Computed values

- VSbO4 [Pnna]: r2SCAN+rVV10 theoretical VBM–CBM gap 1.56 eV
- MnFeGa [Pnma]: DFT-r2SCAN shear modulus G 70 GPa, modulus of elasticity 178 GPa
- Ge1 O1 Ti3 [#63]: DFT-r2SCAN formation energy from the elements -1.54 eV/atom
- germanium monoxide (GeO) [#19]: DFT-r2SCAN crystal density 4.77 g/cm^3, formation energy with respect to competing phases 190 meV per atom, crystal binding energy relative to isolated atoms 4.53 eV/atom